Calculated properties

With transition-state theory on RPBE with PBEsol's prefactor, we obtain for a single Co adatom at a B step (with a triangular microfacet) of Rh(111) (remark: the same calculation in r2SCAN+rVV10 missed its lab check on barriers) a step-edge diffusion hop rate per path along the lower side of the step at 25 °C of 2.6e+06 s⁻¹, a step-edge diffusion hop rate per path along the lower side of the step at 100 °C of 4e+07 s⁻¹, a step-edge diffusion hop rate per path along the lower side of the step at 250 °C of 8.8e+08 s⁻¹ and a step-edge diffusion hop rate per path along the lower side of the step at 400 °C of 4.9e+09 s⁻¹. Calculations on a single tungsten adatom at an A-type step, with its square microfacet, on Pt(111) with transition-state theory on RPBE with PBEsol's prefactor (remark: the same calculation in r2SCAN+rVV10 missed its lab check on barriers; the adatom is metastable, as it's lower once it enters or rearranges the surface; the prefactor is assumed, and may be tenfold off) yield a step-edge diffusion hop rate per path along the lower side of the step at 25 °C of 1.8e-05 s⁻¹, a step-edge diffusion hop rate per path along the lower side of the step at 100 °C of 0.056 s⁻¹, a step-edge diffusion hop rate per path along the lower side of the step at 250 °C of 520 s⁻¹ and a step-edge diffusion hop rate per path along the lower side of the step at 400 °C of 84000 s⁻¹. Calculations on a single Cu adatom at an A-type step on Cu(111) with 50% Ti in the edge row, at every other site with transition-state theory on r2SCAN+rVV10 with PBEsol's prefactor (remark: this method missed its lab check on barriers; the added element's arrangement is assumed) yield a step-edge diffusion hop rate per path along the lower side of the step at 25 °C of 150000 s⁻¹, a step-edge diffusion hop rate per path along the lower side of the step at 100 °C of 4.7e+06 s⁻¹, a step-edge diffusion hop rate per path along the lower side of the step at 250 °C of 2.3e+08 s⁻¹ and a step-edge diffusion hop rate per path along the lower side of the step at 400 °C of 2e+09 s⁻¹. With transition-state theory on RPBE, we obtain for a single Ir adatom at a close-packed step of fcc Co(100) (remark: the same calculation in r2SCAN+rVV10 missed its lab check on barriers; the adatom is metastable, as it's lower once it enters or rearranges the surface) a step-edge diffusion hop rate per path along the lower side of the step at 25 °C of 860000 s⁻¹, a step-edge diffusion hop rate per path along the lower side of the step at 100 °C of 1.7e+07 s⁻¹, a step-edge diffusion hop rate per path along the lower side of the step at 250 °C of 5.2e+08 s⁻¹ and a step-edge diffusion hop rate per path along the lower side of the step at 400 °C of 3.5e+09 s⁻¹. Calculations on Ir/Ir(111), single adatom at a B-type step with alternating Ir and Zn edge atoms with transition-state theory on PBEsol with r2SCAN+rVV10's prefactor (remark: the same calculation in r2SCAN+rVV10 missed its lab check on barriers; the adatom is metastable, as it's lower once it enters or rearranges the surface; the added element's arrangement is assumed) yield a step-edge diffusion hop rate per path along the lower side of the step at 25 °C of 1.9 s⁻¹, a step-edge diffusion hop rate per path along the lower side of the step at 100 °C of 480 s⁻¹, a step-edge diffusion hop rate per path along the lower side of the step at 250 °C of 260000 s⁻¹ and a step-edge diffusion hop rate per path along the lower side of the step at 400 °C of 8.7e+06 s⁻¹. With transition-state theory on PBEsol with r2SCAN+rVV10's prefactor, we obtain for a single W adatom at a step along the close-packed direction of W(110) (remark: the same calculation in r2SCAN+rVV10 missed its lab check on barriers) a step-edge diffusion hop rate per path along the lower side of the step at 25 °C of 0.0026 s⁻¹, a step-edge diffusion hop rate per path along the lower side of the step at 100 °C of 2.7 s⁻¹, a step-edge diffusion hop rate per path along the lower side of the step at 250 °C of 7100 s⁻¹ and a step-edge diffusion hop rate per path along the lower side of the step at 400 °C of 560000 s⁻¹. With transition-state theory on PBEsol, we obtain for a single Ru adatom at a close-packed step on the Ta(110) surface (remark: the same calculation in r2SCAN+rVV10 missed its lab check on barriers) a step-edge diffusion hop rate per path along the lower side of the step at 25 °C of 440 s⁻¹, a step-edge diffusion hop rate per path along the lower side of the step at 100 °C of 38000 s⁻¹, a step-edge diffusion hop rate per path along the lower side of the step at 250 °C of 6e+06 s⁻¹ and a step-edge diffusion hop rate per path along the lower side of the step at 400 °C of 1e+08 s⁻¹. With transition-state theory on r2SCAN+rVV10, we obtain for a lone molybdenum adatom at a close-packed step on Mo(110) whose edge has aluminum in every second site (remark: this method missed its lab check on barriers; the adatom is metastable, as it's lower once it enters or rearranges the surface; the slab's magnetism may be an artefact; the added element's arrangement is assumed) a step-edge diffusion hop rate per path along the lower side of the step at 25 °C of 2.1 s⁻¹, a step-edge diffusion hop rate per path along the lower side of the step at 100 °C of 530 s⁻¹, a step-edge diffusion hop rate per path along the lower side of the step at 250 °C of 290000 s⁻¹ and a step-edge diffusion hop rate per path along the lower side of the step at 400 °C of 9.8e+06 s⁻¹. Calculations on an isolated Ir adatom at the B-type step (triangular microfacet) on Ru(0001) with transition-state theory on PBEsol (remark: the same calculation in r2SCAN+rVV10 missed its lab check on barriers) yield a step-edge diffusion hop rate per path along the lower side of the step at 25 °C of 0.0080 s⁻¹, a step-edge diffusion hop rate per path along the lower side of the step at 100 °C of 5.7 s⁻¹, a step-edge diffusion hop rate per path along the lower side of the step at 250 °C of 10000 s⁻¹ and a step-edge diffusion hop rate per path along the lower side of the step at 400 °C of 630000 s⁻¹.